DFT-r2SCAN predicts that Cu5Pb [R32, no. 155] (remark: without LO-TO splitting) has a top optical phonon of 208 cm⁻¹.